Simulation summary

* La₂CuN in Cmcm, no. 63: r²SCAN interband imaginary permittivity ε″ at 3 eV 9.4, interband imaginary permittivity ε″ at 5 eV 7.2
* Ba₂Pt₄In₃Sb in P4̄m2, no. 115: r²SCAN interband imaginary permittivity ε″ at 3 eV 6.5, interband imaginary permittivity ε″ at 5 eV 6.6
* MgNi₆Al₅ in Immm, no. 71: r²SCAN interband imaginary permittivity ε″ at 0.5 eV 22, interband imaginary permittivity ε″ at 0.75 eV 5.9, interband imaginary permittivity ε″ at 1 eV 4.0, interband imaginary permittivity ε″ at 1.25 eV 5.5, interband imaginary permittivity ε″ at 1.5 eV 5.4, interband imaginary permittivity ε″ at 2 eV 7.5
* HfZr₂Ru₃ in P4/mmm, no. 123: r²SCAN interband imaginary permittivity ε″ at 0.5 eV 24, interband imaginary permittivity ε″ at 0.75 eV 39, interband imaginary permittivity ε″ at 1 eV 27, interband imaginary permittivity ε″ at 1.25 eV 25, interband imaginary permittivity ε″ at 1.5 eV 24, interband imaginary permittivity ε″ at 2 eV 23